dissociative electron attachment to gas-phase SiF2BrI yielding SiF2Br⁻ + I by CCSD(T)//ωB97X-D3(BJ) (remark: not checked against measurements) -> reaction threshold energy from thermochemistry at 0 K 0.46 eV
the gas-phase dissociative electron attachment e⁻ + SnH3(OiPr) → SnH2(OiPr) + H⁻ by PBE0-D3(BJ)//ωB97X-D3(BJ) (remark: not checked against measurements) -> reaction threshold energy from thermochemistry at 0 K 2.40 eV
process e⁻ + Si(SiH3)F3 → SiF3 + SiH3⁻ (dissociative attachment, gas phase) by B2GP-PLYP-D3(BJ)//ωB97X-D3(BJ) (remark: not checked against measurements) -> reaction threshold energy from thermochemistry at 0 K 2.25 eV
gas-phase dissociative ionization e⁻ + SiH2(OEt) → SiH(OEt)⁺ + H + 2 e⁻ by CCSD(T)//ωB97X-D3(BJ) (remark: not checked against measurements) -> reaction threshold energy from thermochemistry at 0 K 10.63 eV
gas-phase reaction e + YOCl → YO + Cl⁺ + 2e by r2SCAN-D4//ωB97X-D3(BJ) (remark: not checked against measurements) -> reaction threshold energy from thermochemistry at 0 K 17.78 eV
gas-phase VO(NH2)⁺ production via e⁻ + VO(NH2)2 → VO(NH2)⁺ + NH2 + 2e⁻ by r2SCAN-D4//ωB97X-D3(BJ) (remark: not checked against measurements) -> reaction threshold energy from thermochemistry at 0 K 11.47 eV
AsH3⁺ + SiH2 + 2e⁻ fragmentation channel of gas-phase SiH2(AsH3) under electron impact by PBE0-D3(BJ)//ωB97X-D3(BJ) (remark: not checked against measurements) -> reaction threshold energy from thermochemistry at 0 K 10.67 eV
gas-phase dissociative ionization e⁻ + Sc(MeCp) → Sc + MeCp⁺ + 2 e⁻ by B2GP-PLYP-D3(BJ)//ωB97X-D3(BJ) (remark: not checked against measurements; a ground state's spin is unsure) -> reaction threshold energy from thermochemistry at 0 K 11.31 eV
gas-phase DI channel e⁻ + TeOF4 → 2e⁻ + TeF4⁺ + O by PBE0-D3(BJ)//ωB97X-D3(BJ) (remark: not checked against measurements) -> reaction threshold energy from thermochemistry at 0 K 13.70 eV
gas-phase DEA reaction e⁻ + VH → V + H⁻ by B2GP-PLYP-D3(BJ)//ωB97X-D3(BJ) (remark: not checked against measurements; a ground state's spin is unsure) -> reaction threshold energy from thermochemistry at 0 K 1.78 eV
gas-phase dissociative ionization e⁻ + LaMe2 → LaMe + CH3⁺ + 2 e⁻ by CCSD(T)//ωB97X-D3(BJ) (remark: not checked against measurements) -> reaction threshold energy from thermochemistry at 0 K 12.20 eV
electron-impact ion-pair formation from gas-phase Ti(SH)4 yielding Ti(SH)3⁺ and SH⁻ by CCSD(T)//ωB97X-D3(BJ) (remark: not checked against measurements; some of this molecule's thresholds have a large triples correction) -> reaction threshold energy from thermochemistry at 0 K 8.60 eV